DFT results

We ran HSE06 on r²SCAN+rVV10 geometries on Mg+W co-substituted rocksalt AlN (cation-site fractions: 25% Mg, 8.33% W) (fully relaxed, single Al32Mg12W4N48 SQS) (remark: this method missed its lab check) and found that its theoretical E_gap (counting any defect levels) is 1.84 eV.

When a free-standing [2-1-10] nanowire (d = 0.59 nm) of TaSi2 (#180) (periodic Ta3Si6 cell of 9 atoms, current parallel to the wire, at 300 K) is calculated with RPBE on rescaled r²SCAN geometries (remark: not checked against measurements; partly reconstructed from the ideal cut), the ballistic conductance G_b is 1.02 G₀, the G_ballistic/A is 0.285 ×10¹⁵ S/m², the per-area ballistic conductance ratio (G/A)/(G/A)_bulk is 0.770 and the ratio of electrical conductivity to that of the bulk for a common constant relaxation time is 1.03.

When a slab of Pca2_1 HfO2(111) in contact on both sides with the (111) surface of short-circuited palladium electrodes (6-cation-layer monodomain film, abrupt interfaces, face-centered cubic palladium strained to match, cubic fluorite as the polarization reference) is calculated with LDA on r²SCAN+rVV10 geometries (remark: the same calculation in HSE06 missed its lab check), the conduction-band offset from the electrode Fermi level (P away from the interface) is 2.28 eV, the n-type SBH (polarization into the interface) is 2.11 eV, the hole Schottky barrier height with polarization pointing away from the interface is 1.99 eV and the hole Schottky barrier height with polarization pointing toward the interface is 2.15 eV.

When a Zn atom (bonded to 4 O at 1.93 to 2.10 Å) in amorphous In-Zn oxide (In:Zn = 1:2) (defect-free, quenched sample 3) is calculated with LAK on r²SCAN geometries (remark: such values missed their lab check; a learned potential made the glass), the ⁶⁷Zn C_Q is 43.7 MHz.